Simulation summary

Crystal; Space group; Case; Method; Remark; Atomic volume [Å³ per atom]
trigonal Fe2Se6Sr; P-31m, #162; under 1.5 GPa pressure; DFT-PBEsol; doubtful: the cells may differ in a second way, such as a distortion that only some of them made, so their differences needn't come from the stated change; 21.0